| crystal | space group | case | theory | result |
|---|---|---|---|---|
| IrPt<sub>2</sub>PdSi<sub>4</sub> | Pm | ε_[001] = -2.4%, uniaxial | PBEsol | longest Ir–X distance (X = first-shell neighbor) 2.885 Å; avg. transverse strain ε<sub>T</sub> 0.844 % |
| SnZn<sub>3</sub> | Pm-3m | lattice parameters set to SnNi<sub>3</sub> values | LDA | density of states within about 0.2 eV of the Fermi energy 0.214 states/eV per atom; average Fermi velocity 17.66 10⁵ m/s; Hill-averaged shear modulus G<sub>H</sub> 92.50 GPa; Hill-averaged Young's modulus 254.9 GPa; C<sub>11</sub> 533.4 GPa; C<sub>12</sub> 254.3 GPa |
| LaFe<sub>2</sub>Pb | P6<sub>3</sub>/mmc | - | LDA | C<sub>13</sub> 44.04 GPa; C<sub>33</sub> 97.49 GPa; C<sub>44</sub> 30.87 GPa; maximum atom-resolved spin moment 1.701 μB; orbital magnetic moment μ<sub>L</sub> of the most magnetic species 0.069 μB; Poisson's ratio (Voigt–Reuss–Hill average) 0.361 |
| RuNi<sub>2</sub>Ga | P4/mmm | - | PBEsol | ρ<sub>calc</sub> 10.01 g/cm³; mean NN distance 2.517 Å; lattice parameter a 3.560 Å; lattice parameter c 3.772 Å; mean distance between the ruthenium site and the 12 closest atoms 2.568 Å |